Compound; System; Functional; Remark; Result
P-4m2 AlInAs2(112) [zincblende (110)] on P-4m2 AlInP2(100) [zincblende (110)], fit 3; -; r2SCAN+rVV10 with HSE06 band edges; not checked against measurements; "hole barrier from the film into the substrate 0.55 eV; electron barrier from the substrate into the film -0.23 eV"
MgO(001) (rock salt structure) with a Li(110) overlayer; -; r2SCAN+rVV10 with HSE06 band edges; -; electron injection barrier 1.92 eV
orthorhombic MoP₂(010)/orthorhombic Ca₂SiO₄(110); -; r2SCAN+rVV10; this method failed a lab check: work of separation; ideal work of separation 0.30 J m-2
substitutional Ge on the Ga site at the As-terminated ErAs(001)/GaAs(001) interface; 2D concentration of 1.56×10¹⁴ atoms per cm²; r2SCAN; "the reference site may not be converged; a lone dopant may differ; an idealized interface; this method failed its lab check on Si and Ge"; segregation energy E_seg from the GaAs interior -1.00 eV
MgWO₄(010) (wolframite structure) with an Ag(111) overlayer; -; r2SCAN+rVV10; this method failed a lab check: a work of adhesion's change between two substrates; "ideal work of separation 0.55 J m-2; W_adh (upper limit 2 × metal surface energy) 0.55 J m-2; contact angle 124 degrees"
In₀.₃₇₅Al₀.₆₂₅As₀.₉₃₇₅P₀.₀₆₂₅–In₀.₆₂₅Al₀.₃₇₅As₀.₆₈₇₅P₀.₃₁₂₅ heterointerface (substrate: InP(001)); -; HSE06+SOC; -; "electron barrier from the first layer into the second layer -0.237 eV; hole barrier from the first layer into the second layer -0.004 eV; theoretical energy gap of the first layer 1.646 eV; theoretical energy gap of the second layer 1.405 eV"
orthorhombic Ni₃B(011)/ferroelectric orthorhombic ZrO₂(100) stack; -; r2SCAN+rVV10 with HSE06 band edges; this method failed a lab check: a barrier's change between two metals on one substrate; "electron injection barrier 1.64 eV; hole injection barrier 3.86 eV"
cubic NiAl(110)/chalcopyrite MgGeAs₂(110); -; r2SCAN+rVV10; -; "shortest film–substrate distance 2.42 Å; dipole-induced potential shift at the interface 0.45 eV"